DFT results

r2SCAN+D3(BJ) run on CuTa4Te4Se4 in F-43m, no. 216, neutral Se-on-Te antisite defect, supercell of 52 atoms finished: DOS near EF (about ±0.4 eV) = 0.669 states/eV per atom
DFT-PBEsol run on ZrCu2Zn10 in P-1 finished: DOS near EF (about ±0.4 eV) = 0.286 states/eV per atom
DFT-PBEsol run on Nb2Zr4HfN7 in Cm, no. 8, neutral N vacancy (site 4 of 7), supercell of 42 atoms finished: DOS near EF (about ±0.4 eV) = 0.339 states/eV per atom
mBEEF run on NbWMoS6 in P3m1, Sb substituting for S (site 1 of 6), 1 in 24 finished: DOS near EF (about ±0.4 eV) = 0.219 states/eV per atom
DFT-r2SCAN run on Cu4HfSc5 in P4/mmm, no. 123, Hf-site Zr, site fraction 1/4 finished: DOS near EF (about ±0.4 eV) = 0.845 states/eV per atom
DFT-r2SCAN run on Ti3Ta2Ge3 in P63/mcm finished: DOS near EF (about ±0.4 eV) = 0.673 states/eV per atom
HSEsol run on Mo3TiS7Se in Pm, no. 6 finished: DOS near EF (about ±0.4 eV) = 0.183 states/eV per atom
DFT-r2SCAN run on Co4Nb3Ge4 in Immm, no. 71 finished: DOS near EF (about ±0.4 eV) = 0.624 states/eV per atom
LDA (VWN) run on Ni3Co8Rh5 in P3m1, no. 156, Co-site Pt (site 1 of 8), doped with 12.5% platinum finished: DOS near EF (about ±0.4 eV) = 1.258 states/eV per atom, near-EF spin polarization = -22.06 %, net spin magnetization integrated over the cell = 15.33 μB, maximum local spin moment = 1.808 μB
DFT-HSE06 run on FeMoO4 (ferrous molybdate) in F-43m, no. 216, O-site As, site fraction 1/16 finished: DOS near EF (about ±0.4 eV) = 0.001 states/eV per atom, net spin magnetization integrated over the cell = 17 μB, maximum local spin moment = 3.632 μB
r2SCAN+D3(BJ) run on Mo2P3As in Cm finished: DOS near EF (about ±0.4 eV) = 0.172 states/eV per atom
DFT-r2SCAN run on Ni7RhYMg3 in Cm, no. 8, Mg-site Cd (next to 1 Mg, 9 Ni, 3 Rh and 3 Y), site fraction 1/9 finished: DOS near EF (about ±0.4 eV) = 0.905 states/eV per atom
DFT-PBEsol run on AlYMg in P31m, no. 157, Al-site Sn (next to 3 Mg and 6 Y), site fraction 1/9 finished: DOS near EF (about ±0.4 eV) = 0.452 states/eV per atom
vdW-DF3-opt2 run on InSc2YN in P4/mmm, no. 123 finished: DOS near EF (about ±0.4 eV) = 0.496 states/eV per atom
DFT-PBEsol run on HfSb2 (hafnium diantimonide) in I4/mcm, no. 140, Hf-site Zr, site fraction 1/8 finished: DOS near EF (about ±0.4 eV) = 0.311 states/eV per atom
DFT-PBEsol run on WNb4TiC4 in P-1, no. 2, neutral Nb vacancy (site 2 of 2), supercell of 30 atoms finished: DOS near EF (about ±0.4 eV) = 0.405 states/eV per atom
DFT (LDA) run on Pb4Sn4Pd7 in Pm, no. 6 finished: DOS near EF (about ±0.4 eV) = 0.441 states/eV per atom
optB88-vdW run on Sn3PtBa in I4mm, no. 107, Sn-site As (8-fold site), site fraction 1/15 finished: DOS near EF (about ±0.4 eV) = 0.360 states/eV per atom
TM run on CuLuAs2 in P4/nmm, no. 129, Cu-site Au, site fraction 1/8 finished: DOS near EF (about ±0.4 eV) = 0.244 states/eV per atom
DFT-PBEsol run on Ga2RhSc3 in P4/mmm, no. 123 finished: DOS near EF (about ±0.4 eV) = 0.502 states/eV per atom
r2SCAN+SOC run on Ga3InN2As2 in Pm, no. 6, neutral Ga vacancy (site 1 of 3), supercell of 32 atoms finished: DOS near EF (about ±0.4 eV) = 0.126 states/eV per atom
BEEF-vdW run on Mn6Co6WGe5 in P-62m, far pair finished: DOS near EF (about ±0.4 eV) = 0.864 states/eV per atom, near-EF spin polarization = -16.01 %, maximum local spin moment = 2.347 μB
LAK run on SnGe6Si in R3, no. 146 finished: DOS near EF (about ±0.4 eV) = 0.086 states/eV per atom
DFT-r2SCAN run on Pt3RhCa2 in R-3m, no. 166, neutral Pt vacancy, supercell of 24 atoms finished: DOS near EF (about ±0.4 eV) = 0.485 states/eV per atom